Simulation summary

ZnY₈Te₄Se₃ [R3̄m, no. 166], neutral missing Te atom (v_Te) (site 1 of 2), supercell size: 32 atoms, reference: pure elements by HSE06 (remark: doubtful: it includes the strain energy of another functional's geometry) => ΔE_f 4.2 eV
SnY₂C (112̄0) surface [P6₃/mmc, no. 194], thickness t = 5.4 Å by HSE06 => electron work function 2.7 eV
CaNiAl [Pbcm], (010) surface, 7.5 Å film by LDA (remark: doubtful: it includes the strain energy of another functional's geometry) => E_surf 1.6 J m⁻²
Ti3Ru [Fm-3m], (110) surface, 11.0 Å film by BEEF-vdW (remark: doubtful) => electron work function 4.3 eV
AuY₂P₂O (110) surface [C2/m, no. 12], thickness t = 7.7 Å by PBEsol => ionization energy 3.5 eV
ScSe2 [P-1], sheet, 1 layer by rVV10 => CBM depth below vacuum 4.6 eV
Ca₄Sr₈Ba (100) surface [I4/m, no. 87], thickness t = 14.8 Å by r2SCAN => E_surf 0.5 J m⁻²
Mo₃Ti₄ (100) surface [C2/m, no. 12], thickness t = 9.5 Å by LDA => electron work function 3.8 eV
SnPd₆Sr₂ [C2/m, no. 12] by r2SCAN => incompressibility 97 GPa
Sn₆Pd₄La (001) surface [I4̄2m, no. 121], thickness t = 15.0 Å by HISS => calculated VBM–CBM gap 0.0 eV
MnCo2Al, (110) film, about 10 Å thick, with Si for the outermost Al by HSE06 => calculated VBM–CBM gap 0.0 eV
MnCd₄S₅ [I4̄, no. 82], I replacing S (I_S) (next to 3 Cd and 1 Mn), 1/15 substitution by r2SCAN => lattice parameter a 9.314 Å, lattice constant c 5.895 Å, average bond length at the dopant site (4 nearest neighbors) 2.971 Å, relative change in volume per atom 3.893 %
TiZrHf₂N₄ (112̄0) surface [R3̄m, no. 166], thickness t = 6.3 Å by r2SCAN => E_surf 2.9 J m⁻²
Hf₄S₄SeTe₃ [P1, no. 1] by r2SCAN+D3(BJ) => lattice parameter a 3.758 Å, b 6.506 Å, lattice constant c 13.19 Å
TlAg₂AsS₄ [I222, no. 23] by r2SCAN+SOC (remark: doubtful: it includes the strain energy of another functional's geometry) => heat of formation -0.2 eV atom⁻¹
HgCd₃Se₄ [Pm, no. 6] by HSE06 => calculated largest spacing between adjacent energy levels near the Fermi level 1.039 eV, calculated energy gap between occupied and unoccupied states 1.039 eV
tetragonal ZrOS [P4/nmm, no. 129], neutral missing Zr atom (v_Zr), simulation box of 24 atoms by PBEsol (remark: doubtful: the moment doesn't fit the electron count, so bands are partly filled on this k-mesh) => total spin moment m_s of the cell 0.591 μB, maximum site-projected spin moment 0.067 μB
Pt2B [P63/mmc], Ni substituting for Pt, 1 in 16 by PBEsol => energy of substitution 0.1 eV
ScLuLa₂O₆ (112̄0) surface [P3m1, no. 156], thickness t = 5.6 Å by HSE06 => calculated VBM–CBM gap 3.7 eV
Cu₃Ir₄O₁₂ [Im3̄, no. 204], Sn replacing Cu (Sn_Cu), 1/6 substitution by r2SCAN (remark: doubtful) => energy of substitution -1.6 eV
Rh₅V, (010) slab, with a thickness of about 11 Å by HSE06 => electron work function 4.6 eV
TaZr₃S₈ [R3̄m, no. 166], Bi replacing Ta (Bi_Ta), 1/4 substitution by HISS => N(E) within ~0.4 eV of E_F 0.188 states/eV per atom
Sb₂SSeI₂ [Pm, no. 6], Cl replacing S (Cl_S), 1/4 substitution by rVV10 => lattice parameter a 5.988 Å, b 4.210 Å, lattice constant c 8.054 Å, average bond length at the dopant site (3 nearest neighbors) 2.919 Å, relative change in volume per atom -0.901 %
Ba4Ca4Zn3Cd [Cm] by PET-OMAD-S (machine-learned potential) => incompressibility 14 GPa
Ni₃HfGe₂ (101̄0) surface [P6₃/mmc, no. 194], thickness t = 3.5 Å by GAM => electron work function 4.3 eV
SrB2F8 [C2/m], Zn substituting for B, 1 in 8 by LDA => total spin moment m_s of the cell 1 μB, maximum site-projected spin moment 0.187 μB
Mg5In [Amm2], (100) surface, 4.8 Å film by r2SCAN (remark: doubtful) => N(E) within ~0.2 eV of E_F 0.600 states/eV per atom
CuC₄N₂H₄Cl₂, 2D sheet by HSEsol => ionization energy 6.7 eV
Zn₇MgSe₂Te₆ [Cm, no. 8], Cu replacing Zn (Cu_Zn) (site 6 of 7), 1/14 substitution by PBEsol (remark: doubtful: it relaxed to a cell whose proportions differ from the given one's by over 8%) => energy of substitution 1.2 eV
IrYLa₂O₇ [Ama2, no. 40] by r2SCAN => N(E) within ~0.4 eV of E_F 0.221 states/eV per atom, spin polarization near E_F -71.66 %, maximum site-projected spin moment 0.972 μB
Cr [Pm3̄n, no. 223], Ti on a lattice site (Ti_Cr) (14-fold site), 1/32 substitution by PET-OMAD-S (machine-learned potential) => energy of substitution 0.2 eV
Zr₂N₂O [I4/mmm, no. 139], neutral N self-interstitial (Nᵢ), simulation box of 25 atoms by PBEsol => total spin moment m_s of the cell 1 μB, maximum site-projected spin moment 0.298 μB